Crystal & System & Functional & Result \\
\hline
gaseous MgH(tBu) & name: (tert-butyl)hydridomagnesium & ωB97M-V//ωB97X-D3(BJ) & C 2p share of the orbital emptied by vertical ionization 59 %; H 1s share of the orbital emptied by vertical ionization 30 %; share of the orbital emptied by vertical ionization that lies outside the free atoms' occupied shells 4 %; root-mean-square radius of the orbital emptied by vertical ionization 1.9 Å \\
gaseous GeCl3(OSiMe3) & name: trichloro(trimethylsiloxy)germane & ωB97M-V//ωB97X-D3(BJ) & C 2p share of the orbital emptied by vertical ionization 54 %; O 2p share of the orbital emptied by vertical ionization 23 %; Si 3p share of the orbital emptied by vertical ionization 8 %; H 1s share of the orbital emptied by vertical ionization 6 %; root-mean-square radius of the orbital emptied by vertical ionization 2.0 Å \\
gaseous AlMe3(AsH3) & name: (arsine)trimethylaluminium & ωB97M-V//ωB97X-D3(BJ) & C 2p share of the orbital emptied by vertical ionization 77 %; Al 3p share of the orbital emptied by vertical ionization 9 %; H 1s share of the orbital emptied by vertical ionization 7 %; C 2s share of the orbital emptied by vertical ionization 5 %; root-mean-square radius of the orbital emptied by vertical ionization 1.9 Å \\
gaseous Si(vinyl)Cl3 & name: trichloro(vinyl)silane & ωB97M-V//ωB97X-D3(BJ) & C 2p share of the orbital emptied by vertical ionization 83 %; Cl 3p share of the orbital emptied by vertical ionization 14 %; root-mean-square radius of the orbital emptied by vertical ionization 1.7 Å \\